hcp Dy; HSE06 (remark: 4f moments left out); net spin moment 0.66 μB/atom; vs observed: saturation moment per atom 10 μB (hcp, 0 K)